compound	symmetry	case	theory	remark	result
a free-standing (010) film of 6 cation layers cut from monoclinic (P21/c) HfO2	-	with 1 × (O replaced by 2 Cl) on each face per 26 Å² cell	one-shot HSE06 on r2SCAN+rVV10 orbitals and geometries	this method missed its lab check; the k-mesh can miss a band edge	ionization energy (IE) from the bulk VBM to the mean vacuum level of the two faces 9.34 eV
non-crystalline Al2O3 carrying 7.2 OH per nm² of surface	-	C atom (bonded to 3 H and F) of intact adsorbed CH3F, 0.90 nm⁻² coverage	r2SCAN ΔSCF on r2SCAN+rVV10 geometries	not checked against measurements; one small patch, and a learned potential made the glass; the surface is metastable, as it has a lower form; less sure, as electrons probably drifted into a level that the hole pulls down	C 1s XPS chemical shift vs. the C atom bonded to 3 H and F in the free CH3F molecule -0.34 eV; final-state (screening) part of the C 1s shift (relative to C bonded to 3 H and F in gaseous CH3F) -1.16 eV
amorphous In-Ga-Zn oxide (In:Ga:Zn = 1:1:2)	-	O atom (of those within 4 Å) whose 1s level changes most at interstitial H (charge -1)	r2SCAN ΔSCF	not checked against measurements; a learned potential made the glass; some sites include a lasting rearrangement of the glass; most sites probably have a lower form	1σ spread of the O 1s core-level binding-energy shift over 21 sites 0.34 eV
gaseous Sb(OEt)	-	name: ethoxoantimony	ωB97M-V//ωB97X-D3(BJ)	the singlet is spin-contaminated, so the true gap is probably about twice this	singlet–triplet electronic energy gap (E_S − E_T) 0.22 eV
gaseous MoCl2(OMe)⁺	-	triplet, cation of: dichloro(methoxo)molybdenum	B2GP-PLYP-D3(BJ)//ωB97X-D3(BJ)	the singlet is spin-contaminated, so the true gap is probably about twice this	singlet–triplet electronic energy gap (E_S − E_T) 0.26 eV
bixbyite In2O3	-	K hopping between interstitial positions, path: the lowest for long-range travel, charge +1	PBEsol	not checked against measurements	diffusion energy barrier 1.64 eV
monoclinic HfZrO4	No. 7	N atom occupying an O lattice site, polar orthorhombic phase, Hf and Zr in alternate (001) planes, charge 0, spin 1/2, on the O site with 2 Hf and 1 Zr at a mean 2.11 Å, about C1 symmetry, nucleus: Zr with 6 O at 2.04 to 2.29 Å and 1 N at 2.20 Å, 2.2 Å from the atom with the most spin	HSE06	this charge is never the stable one; the isotropic part lacks core polarization	⁹¹Zr dipolar hyperfine term T (A∥ = a_iso + 2T) -0.65 MHz
hexagonal NbSi2	No. 180	-	PBEsol + non-self-consistent spin-orbit coupling on rescaled r2SCAN geometries	not checked against measurements	bulk ballistic conductance per unit area along [10-10] at room temperature 0.349 ×10¹⁵ S/m²